Simulation summary

When an isolated slab with 4 metal-atom layers built from bulk antipolar Pbca Hf₀.₅Zr₀.₅O₂ in the (100) orientation (indexed on a 10.0 × 5.2 × 5.1 Å cell, Hf and Zr in alternate planes, bare) is calculated with HSE06 on r2SCAN+rVV10 geometries (remark: not checked against measurements; the k-mesh can miss a band edge), the ionisation energy (mean of both faces) is 8.13 eV, the electron affinity averaged over both surfaces is 2.88 eV and the calculated band gap (counting any surface states) is 5.2 eV.
When a free-standing (011) film of 8 cation layers cut from polar orthorhombic (Pca21) ZrO2 (polar axis c, 1×2 cell, with 1 × (F⁻ added on the positive face and O replaced by F on the negative face) per 76 Å² cell) is calculated with r2SCAN+rVV10 (remark: not checked against measurements; it may have no barrier to the lower form; only metastable; the k-mesh can miss a band edge), the ionization potential E_vac − E_VBM at the positively polarized surface is 7.31 eV, the ionisation potential at the negatively polarised face is 7.12 eV, the electron affinity χ of the positively poled surface is 3.39 eV, the χ (P⁻ surface) is 3.20 eV and the calculated band gap (counting any surface states) is 3.9 eV.
When a t-HfO₂ (001) slab in vacuum (P42/nmc, 3 cation layers) (indexed on a 3.6 × 3.6 × 5.2 Å cell, bare, held to its symmetry) is calculated with HSE06 on r2SCAN+rVV10 geometries (remark: not checked against measurements; keeps its phase only while its symmetry is held; the k-mesh can miss a band edge), the ionisation energy (mean of both faces) is 8.42 eV, the electron affinity averaged over both surfaces is 2.97 eV and the calculated band gap (counting any surface states) is 5.5 eV.
We ran one-shot HSE06 on r2SCAN+rVV10 orbitals and geometries on a free-standing SnO₂(101) thin film (rutile, P42/mnm, 6 cation layers) (with 1 × (O replaced by 2 Cl) on each face per 27 Å² cell) (remark: not checked against measurements; the k-mesh can miss a band edge) and found that its ionisation energy (mean of both faces) is 8.41 eV.